Formula & System & Functional & Remark & Result \\
\hline
isolated HfO₂(111) slab of 3 cation planes built from the cubic P4̄3m phase & bare slab, symmetry preserved & LDA on r2SCAN+rVV10 geometries & not checked against measurements & parent-crystal ΔE vs. bulk monoclinic (P21/c) 127.7 meV per cation \\
interstitial H in non-crystalline In-Ga oxide of metal ratio In:Ga = 3:1 & realization no. 3 of the 180-atom cell & HSE06 + transition-state theory with r2SCAN prefactors & a learned potential made the glass; the activation energy is too high, to judge by measurements & effective activation energy of defect diffusion, charge state +1, 100 to 400 °C 1.18 eV; log10 of the frequency factor D_0 for diffusion in cm²/s, charge +1, 100–400 °C -1.3 \\
sinoite (disilicon dinitride oxide) & O vacancy, spin magnetic moments of 1 and 0 μB in charge states +1 and 0, respectively & HSE06 & one charge is never the lowest (negative U) & mass-weighted displacement ΔQ between charge states +1 and 0 2.88 amu^½ Å; largest shift in atomic position between the relaxed +1 and 0 charge states 0.33 Å \\
nitrogen substituting for oxygen in amorphous indium zinc oxide with In:Zn = 1:5 & O site, d(O–Zn) = 2.08, 2.08 Å and d(O–In) = 2.20, 2.31 Å in the defect-free cell, E_F = E_CBM, chemical potentials from ½N₂ and ½O₂ & DD-PBE0 & a learned potential made the glass; not checked against measurements, and a related check on crystals missed; one site in one model & formation energy in charge state +1 5.62 eV; formation energy in charge state -1 3.53 eV \\
reaction Ru(acac)2(CO)2* → Ru(CH3C(O)CHC(CH2)O)(acac)(CO)2* + H* on Ru(0001) precovered with 15.7 Si per nm² & 1.59 nm² cell, acac: acetylacetonate & harmonic transition-state theory on RPBE//rev-vdW-DF2 & the search may have missed a lower arrangement of the layer; the barrier may be too low, as DFT didn't follow the whole path; the reactant is unbound in this method, so this means little & log10 of the rate constant of the forward reaction in s⁻¹ at 200 °C 2.7; log10 of the rate constant of the forward reaction in s⁻¹ at 300 °C 4.2; log10 of the rate constant of the forward reaction in s⁻¹ at 400 °C 5.4 \\
gas-phase dissociation SeH(iPr)⁻ (in loosely held pieces) → Se(iPr) + H⁻ & - & ωB97M-V//ωB97X-D3(BJ) & not checked against measurements; the ion is at best metastable & dissociation energy D_0 2.17 eV \\
hydroxylated bixbyite Y2O3(111), with 3.1 bridging OH per nm² & - & HSE06//r2SCAN+rVV10 & a thin slab's edges, which may be those of its other face & E_VBM − E_vac -5.77 eV \\
gas-phase reaction SiH3(OiPr) → SiH4 + Me2CO & - & PBE0-D3(BJ) & not checked against measurements & reaction enthalpy ΔH_r at T = 298 K 131.0 kJ/mol; reaction entropy at 298 K and 1 bar 142 J/(mol K) \\